Simulation summary

| compound | space group | system | theory | remark | result |
|---|---|---|---|---|---|
| C₂SiW | P3m1 | (112̄0) face, 9.3 Å thick layer | DFT (PBE) | - | density of states N(E) averaged over approximately EF ± 0.2 eV 0.346 states/eV per atom |
| CuKMnS₂ | I4̄m2 | - | MACE-MPA-0 (machine-learned potential) | - | modulus of rigidity (Hill average) 10.71 GPa; VRH-averaged elastic modulus E 28.41 GPa; second-order elastic constant C11 63.82 GPa; second-order elastic constant C12 14.14 GPa; second-order elastic constant C13 11.33 GPa; second-order elastic constant C33 46.63 GPa |
| As₂PbSi | R3m | 2D form, 1-layer slab | PBE+D3(BJ) | doubtful | ionization potential 3.79 eV |
| C₂SiTi | P3m1 | - | DFT (PBE) | - | a 3.211 Å; c 10.59 Å; density 3.510 g/cm³; avg. NN distance rNN 1.941 Å; minimum interatomic distance 1.873 Å |
| MgCdCl4 | C2/m | - | DFT-LDA | - | compression modulus 28 GPa |
| HfS2 | - | sheet | DFT-LDA | - | E_vac − E_CBM 5.37 eV |
| Mg3Zn2O5 | Immm | (010) surface, 8.6 Å film | DFT (PBE) | - | avg. NN distance rNN 2.122 Å; extent of the slab's atomic coordinates along the surface normal 6.514 Å; minimum interatomic distance 2.093 Å |
| CuAl2SiN4 | P-6m2 | neutral Al-on-Si antisite, 32-atom cell, from the pure elements | DFT (PBEsol) | - | E_form -0.07 eV |
| AlHO₂ | - | V_O× center (3-fold site) in a sheet, calculated in a cell of 32 atoms | WC | doubtful | ionization potential 6.17 eV |
| InGaSSe | Cm | sheet, 2 layers | HSE06@PBE | - | calculated minimum direct band gap 2.154 eV |
| ordered GeS₀.₅Te₀.₅ | Cm | Teᵢ× center, 36-site supercell, all Δμ = 0 relative to the elemental phases | revTPSS | doubtful: it includes the strain energy of another functional's geometry | E_form 1.45 eV |
| Ag₂W₃ | Fmmm | (010) face, 6.7 Å thick layer | DFT (PBEsol) | - | E_vac − EF 4.79 eV |